1. Ca$_3$Cu$_4$Si$_2$ (C2/m): r²SCAN density of states within about 0.4 eV of the Fermi level 0.417 states/eV per atom